Ca2ZnBi2 (Cmc21) was studied in r²SCAN and r²SCAN+rVV10, where its electronic permittivity equals 14.4, its ionic permittivity equals 8.90, its refractive index equals 3.79, its birefringence equals 0.067, its reflectance below the gap equals 0.340 and its electronic polarisability equals 28.4 Å³ per formula unit.

Within HSE, FeScF6 (#148) is found to have an electronic permittivity of 2.27, a refractive index of 1.51, a birefringence of 0.012, a reflectance below the gap of 0.041 and an electronic polarisability of 7.97 Å³ per formula unit.

Within r²SCAN and HSE06, Nb2O2F3 (#15) is found to have an electronic permittivity of 5.54, an ionic permittivity of 8.38, a refractive index of 2.35, a birefringence of 0.640, a reflectance below the gap of 0.163 and an electronic polarisability of 13.0 Å³ per formula unit.

CaFe2O4-type BaHo2O4 was studied in r²SCAN, where its electronic permittivity equals 4.03, its ionic permittivity equals 13.7, its refractive index equals 2.01, its birefringence equals 0.030, its reflectance below the gap equals 0.112 and its electronic polarisability equals 12.9 Å³ per formula unit.

Al17O21N3 (#1) was studied in r²SCAN, where its electronic permittivity equals 3.18, its ionic permittivity equals 5.99, its refractive index equals 1.78, its birefringence equals 0.014, its reflectance below the gap equals 0.079 and its electronic polarisability equals 37.7 Å³ per formula unit.

Within r²SCAN, beta-quartz-type BeF2 (remark: has imaginary modes) is found to have an electronic permittivity of 1.71, a refractive index of 1.31, a birefringence of 0.002, a reflectance below the gap of 0.018, an electronic polarisability of 1.67 Å³ per formula unit and a highest polar longitudinal frequency of 987 cm-1. Experimentally, BeF2 (amorphous, glass) has a refractive index of 1.27 (at 589 nm).

RbNbB2O6 (Pmn21) was studied in r²SCAN, where its electronic permittivity equals 3.16, its ionic permittivity equals 6.93, its refractive index equals 1.78, its birefringence equals 0.047, its reflectance below the gap equals 0.078 and its electronic polarisability equals 14.1 Å³ per formula unit. Experimentally, RbNbB2O6 (phase not stated) has a refractive index of 1.777 (at 589 nm, middle principal value).

Within r²SCAN and r²SCAN+rVV10, Rb2WSe4 (#62) is found to have an electronic permittivity of 4.67, an ionic permittivity of 2.76, a refractive index of 2.16, a birefringence of 0.103, a reflectance below the gap of 0.135 and an electronic polarisability of 30.3 Å³ per formula unit.

Ni2PdO4 (Cmmm) was studied in HSE, where its electronic permittivity equals 5.61, its refractive index equals 2.37, its birefringence equals 0.566, its reflectance below the gap equals 0.165 and its electronic polarisability equals 10.8 Å³ per formula unit.

SrAlSiH (P3m1) was studied in HSE, where its electronic permittivity equals 10.9, its refractive index equals 3.30, its birefringence equals 0.351, its reflectance below the gap equals 0.286 and its electronic polarisability equals 14.0 Å³ per formula unit.

Within HSE, galena (PbS) is found to have an electronic permittivity of 13.4, a refractive index of 3.65, a birefringence of 0.000, a reflectance below the gap of 0.325 and an electronic polarisability of 10.1 Å³ per formula unit. Measurements on it find an electronic permittivity of 17.2 (NaCl type, 300 K) and a refractive index of 3.9 (at 589 nm).

Y2CoRhO6 (#14) was studied in r²SCAN+U, where its electronic permittivity equals 7.32, its ionic permittivity equals 8.86, its refractive index equals 2.71, its birefringence equals 0.125, its reflectance below the gap equals 0.212 and its electronic polarisability equals 17.6 Å³ per formula unit.

Cs2NaAsO4 (P21/m) was studied in HSE, where its electronic permittivity equals 2.68, its refractive index equals 1.64, its birefringence equals 0.013, its reflectance below the gap equals 0.058 and its electronic polarisability equals 13.2 Å³ per formula unit.

Within r²SCAN, K3BiO3 (#217) is found to have an electronic permittivity of 2.99, an ionic permittivity of 3.67, a refractive index of 1.73, a birefringence of 0.000, a reflectance below the gap of 0.071 and an electronic polarisability of 14.5 Å³ per formula unit.

Na4Al3Ge3O12Br (#218) was studied in HSE, where its electronic permittivity equals 2.31, its refractive index equals 1.52, its birefringence equals 0.000, its reflectance below the gap equals 0.043 and its electronic polarisability equals 27.3 Å³ per formula unit.

Within r²SCAN and r²SCAN+rVV10, AgZn2GaTe4 (#121) is found to have an electronic permittivity of 8.77, an ionic permittivity of 2.33, a refractive index of 2.96, a birefringence of 0.000, a reflectance below the gap of 0.245 and an electronic polarisability of 40.1 Å³ per formula unit.